PBE run on CoPtGeSi [Pm], -1.5% biaxial strain in the (001) plane finished: density of states N(E) averaged over approximately E_F ± 0.2 eV = 0.216 states/eV per atom, strain energy E_s = 6.003 meV/atom, avg. in-plane stress (+ = tension) = -4.501 GPa
PBE+U run on CrRuBa2O6 [I4/mmm, tetragonal] finished: cell length a = 5.671 Å, unit cell dimension c = 8.114 Å